DFT results

crystal; space group; case; measured; functional; remark; result
Na4 O4 Sn1(101) surface; P-1; -; -; r2SCAN+rVV10; -; surface energy 0.69 J/m²
Ca1 Cu3 Ga2; Cmmm; -; -; r2SCAN, from the optical spectrum; -; plasma energy of the free electrons 6.29 eV
Mo5 Ta3; Immm; -; -; Ziman's formula (on r2SCAN's electron-phonon coupling, with PBEsol's spin-orbit correction); -; rise of the phonon-limited resistivity with temperature at 300 K in r2SCAN, with any correction for spin-orbit coupling 0.376 % per K
hollandite-type MnO₂; -; start: r²SCAN; -; spin-polarised G₀W₀@r2SCAN; -; margin from the conduction edge up to the lowest empty d level by G0W0 from r2SCAN 0.00 eV
rock-salt MgS; -; temperature: 300; -; HSE06 hybrid DFT; -; "lattice thermal conductivity in its best direction at 300 K by the Boltzmann equation in HSE06 15.70 W/(m K); mean lattice thermal conductivity with one isotope of each element at 300 K by the Boltzmann equation in HSE06 16.42 W/(m K); share of the heat-carrying phonons' scattering that is by four-phonon collisions at 300 K by the Boltzmann equation in HSE06 21.0 %; free path beyond which half of the heat is carried at 300 K by the Boltzmann equation in HSE06 16.8 nm; lattice thermal conductivity along a at 300 K by the Boltzmann equation in HSE06 15.70 W/(m K); lattice thermal conductivity along b at 300 K by the Boltzmann equation in HSE06 15.70 W/(m K)"
chalcopyrite AgAlS₂; -; -; -; HSE06 with spin-orbit coupling where it matters, at 300 K; -; density-of-states mass of the holes in HSE06 5.88 mₑ
C3 Np2; I-43d; -; saturation moment per atom = 0.32 μB (Pu2C3 type); r2SCAN meta-GGA; -; magnetic moment 0.00 μB per atom
LuCuAsO; P4/nmm; (103) surface; -; r2SCAN meta-GGA; -; surface energy 0.89 J/m²
Ti₃GaC₂ MAX phase; -; spin-orbit: if heavy; -; phonons alone in r2SCAN, at 300 K; -; "phonon-limited resistivity at 300 K 18.60 μΩ cm; mean free path of electrons at 300 K in r2SCAN, with any correction for spin-orbit coupling 10.4 nm"
Ga2 O7 Sb2 Sr1; R32; -; -; HSE06 hybrid DFT; -; magnetic moment 0.00 μB per atom
Ca6 O8 Ti1; Fm-3m; -; -; r2SCAN meta-GGA; -; formation energy -3.28 eV per atom
ordered CdSe₀.₈S₀.₂; I-4; temperature: 300, mass of: Cd, mass: 24.3; -; Boltzmann equation in r2SCAN+rVV10, with Cd's mass set to 24.3; -; "mean lattice thermal conductivity at 300 K by the Boltzmann equation in r2SCAN, with one element's mass changed 6.43 W/(m K); lattice thermal conductivity in its best direction at 300 K by the Boltzmann equation in r2SCAN, with one element's mass changed 6.80 W/(m K); lattice thermal conductivity in its worst direction at 300 K by the Boltzmann equation in r2SCAN, with one element's mass changed 5.67 W/(m K); ratio of the best direction's lattice thermal conductivity to the worst's at 300 K by the Boltzmann equation in r2SCAN, with one element's mass changed 1.20; mean lattice thermal conductivity with one isotope of each element at 300 K by the Boltzmann equation in r2SCAN, with one element's mass changed 6.55 W/(m K); mean width of the phonons, as a share of their frequency, at 300 K by the Boltzmann equation in r2SCAN, with one element's mass changed 2.01 %"
Ce3IrI3; I4132; -; -; r2SCAN meta-GGA; -; "largest atomic moment 1.26 μB; magnetisation 0.12 T; lead of parallel spins over the best other order -16 meV per magnetic atom"
Cs2Ag2TiS4; P42/mcm; -; -; r2SCAN+rVV10; -; formation energy -1.20 eV per atom
As1 Hf1; P2₁3; -; -; r2SCAN meta-GGA; -; calculated band gap 0.00 eV
Pt5B2; C2/c; -; -; r2SCAN meta-GGA; -; "ratio of the second-greatest to the greatest of the three principal plasma energies 0.94; share of sunlight that a flat surface absorbs 41 %; transmittance of daylight through a film 10 nm thick 30 %; plasmonic quality −ε1/ε2 at 633 nm 0.14; reflectance at 633 nm 54 %; contrast of the reflectance between polarisations at 633 nm 9 points"
Al3 C1 Zr3(211) surface; Fd-3m; -; -; r2SCAN meta-GGA; -; surface energy 1.74 J/m²
Ga1 O3 Tb1; Pnma; -; -; HSE06 hybrid DFT; 4f levels left out; calculated band gap 5.79 eV
Co1 Mn3 Si4(3-1-21) surface; R3; -; -; r2SCAN meta-GGA; -; surface energy 1.81 J/m²
Lu3Mn3Ga2Si; P-62m; -; -; r2SCAN meta-GGA; -; magnetic moment 0.00 μB per atom
Ti3GaC4; Pm-3m; -; -; r2SCAN with the coupling to phonons; -; Sommerfeld coefficient γ in r2SCAN, with any correction for spin-orbit coupling 6.51 mJ/(mol K²)
As1 Te1 Ti1(010) surface; Immm; -; -; r2SCAN meta-GGA; -; work function 4.96 eV
Al1 O1 Zr3; Cmcm; -; -; r2SCAN meta-GGA; -; magnetic moment 0.00 μB per atom
Bi3 Sc4 Se1; Cmmm; -; -; DFT (PBEsol); -; formation energy -0.94 eV per atom